Simulation summary

At the DFT-PBEsol level, the (11-20) surface of KClF2 in R-3m (10.8 Å film) shows a surface energy per unit area of 0.16 J/m^2.
At the DFT-r2SCAN level, the (010) surface of YScSb2 in Pmmn (12.0 Å film) shows a surface energy per unit area of 0.56 J/m^2.
At the r2SCAN+SOC level, the (110) surface plane of barium scandium gold telluride (BaScAuTe3) in P2_1/m (11.5-Å-thick slab) (remark: doubtful: it includes the strain energy of another functional's geometry) shows a surface energy per unit area of 0.37 J/m^2.
According to PET-OMAD-S (machine-learned potential), the (010) surface plane of barium copper phosphide (BaCu2P4) in Fddd (10.0-Å-thick slab) has a surface energy per unit area of 0.69 J/m^2.
According to DFT-r2SCAN, the (100) surface of MgPb4Se5 in C2/m (18.3 Å film) has a surface energy per unit area of 0.37 J/m^2.
According to DFT-r2SCAN, the LaRhPdSbAs(100) surface in P4/nmm (8.9-Å-thick slab) has a surface energy per unit area of 1.06 J/m^2.
According to DFT-r2SCAN, the (100) surface of HfTaAu in P4/nmm (8.6 Å film) has a surface energy per unit area of 2.27 J/m^2.
According to DFT-HSE06, the (11-20) surface of Mo2AlC in R3m (9.0 Å film) (remark: doubtful: it includes the strain energy of another functional's geometry) has a surface energy per unit area of 2.70 J/m^2.
At the r2SCAN+D3(BJ)-ATM level, the intermetallic Ba4Sr4Ca5(101) surface in I4/m (16.5-Å-thick slab) (remark: doubtful: it includes the strain energy of another functional's geometry) shows a surface energy per unit area of 0.49 J/m^2.
At the DFT-HSE06 level, the intermetallic Fe2PtNi(10-10) surface in R-3m (6.8-Å-thick slab) (remark: doubtful: it includes the strain energy of another functional's geometry) shows a surface energy per unit area of 1.71 J/m^2.
At the r2SCAN+D3(BJ)-ATM+SOC level, the (100) surface of Sc5GeTe4 in I4/m (4.6 Å film) (remark: doubtful: it includes the strain energy of another functional's geometry) shows a surface energy per unit area of 0.92 J/m^2.
According to DFT-PBEsol, the (001) surface plane of gadolinium lutetium oxide (GdLuO3) in Pnma (11.2-Å-thick slab) has a surface energy per unit area of 1.32 J/m^2.
According to MACE-MPA-0 (machine-learned potential), the (10-10) surface plane of lithium iridium silicide (Li2IrSi3) in P6_3/mmc (4.3-Å-thick slab) has a surface energy per unit area of 0.72 J/m^2.
At the DFT-PBEsol level, the (11-20) surface plane of calcium magnesium arsenide (CaMg5As4) in P-3m1 (4.3-Å-thick slab) shows a surface energy per unit area of 0.77 J/m^2.
According to DFT-PBEsol, the (010) surface of ZnTe in Pmmn (13.2 Å film) has a surface energy per unit area of 0.18 J/m^2. In experiments on ZnTe (F-43m), the surface energy is 0.56 J/m² ((110) face, fracture energy, fracture experiments).
At the r2SCAN+rVV10 level, the InAl4N2P3(11-20) surface in R3m (5.5-Å-thick slab) shows a surface energy per unit area of 1.06 J/m^2.
At the DFT-r2SCAN level, the (101) surface plane of hafnium titanium indium carbide (Hf2Ti4In2C) in I4/mmm (4.9-Å-thick slab) (remark: doubtful: the reference from which the result counts may be unsound) shows a surface energy per unit area of 1.68 J/m^2.
At the DFT-PBEsol level, the ThTlTe2Br(010) surface in P2_1/m (6.7-Å-thick slab) shows a surface energy per unit area of 0.38 J/m^2.
At the r2SCAN+SOC level, the intermetallic Sr2Sn2Bi(110) surface in Cmmm (4.4-Å-thick slab) (remark: doubtful: it includes the strain energy of another functional's geometry) shows a surface energy per unit area of 0.60 J/m^2.
According to DFT (LDA), the (110) surface of In3As2Sb in Cmc21 (8.6 Å film) (remark: doubtful: it includes the strain energy of another functional's geometry) has a surface energy per unit area of 0.54 J/m^2.
At the HISS level, the (001) surface of Ba2P in Fd-3m (13.1 Å film) (remark: doubtful: it includes the strain energy of another functional's geometry) shows a surface energy per unit area of 0.32 J/m^2.
At the DFT-r2SCAN level, the (10-10) surface of V2ZnN in P63/mmc (7.4 Å film) shows a surface energy per unit area of 2.61 J/m^2.
At the DFT (LDA) level, the intermetallic NiAuSn2(100) surface in Pmmn (5.8-Å-thick slab) (remark: doubtful: it includes the strain energy of another functional's geometry) shows a surface energy per unit area of 0.91 J/m^2.
According to DFT-PBEsol, the ThCr2Si2-type SrRh2As2(101) surface (11.4-Å-thick slab) has a surface energy per unit area of 0.97 J/m^2.